Computed values

Crystal, Case, Theory, Remark, Result
surface reaction H₂O₂(ads) → 2 OH(ads) on Mo(110) with 2.3 EtCp per nm² coadsorbed, 1.75 nm² cell, optB88-vdW//rev-vdW-DF2, not checked against measurements; an adsorbed state may be short-lived, "energy change of the surface reaction, each species adsorbed on its own -5.30 eV"
adsorbate-free AlSb(110), "reaction H2O(g) → OH* + H* (dissociative adsorption; OH goes to the Al atom and H to the Sb atom) at two bonded surface atoms (bare Al and bare Sb), 1.61 nm² cell", transition-state theory on ωB97M-V//r²SCAN+rVV10, r2SCAN+rVV10 missed its lab check on barriers, log10 of the reaction rate per free site in s⁻¹ from the gas at 1 Torr and 400 °C 2.4; log10 of the reaction rate per free site in s⁻¹ from the gas at 1 Torr and 550 °C 2.5; log10 of the reaction rate per free site in s⁻¹ from the gas at 1 Torr and 700 °C 2.6; log10(k/s⁻¹) from the adsorbed state at 400 °C 4.4; log10(k/s⁻¹) from the adsorbed state at 550 °C 6.0; log10(k/s⁻¹) from the adsorbed state at 700 °C 7.1
Sb atom dissolved interstitially in amorphous Hf₄₁Si₁₁N₄₈, "relaxed from the largest voids, mean over sites", RPBE on r²SCAN geometries, the same calculation in r2SCAN missed its lab check; a learned potential made the glass; single hops understate the barrier to diffusion, "minimum single-hop barrier 2.07 eV; E_sol at the saddle point of the easiest hop, referenced to bulk Sb 3.18 eV"
"MgZnO₂:Hf (Pmc2₁, No. 26) with Hf substituting for 3.12% of the Mg (6.6×10²⁰ cm⁻³)", "ordered alloy, periodic array of neutral dopants, at the undoped r2SCAN lattice, no spin-orbit coupling", LAK on r²SCAN geometries, not checked against measurements; the Fermi level is uncertain, Fermi energy EF above the conduction-band minimum (CBM) 1.083 eV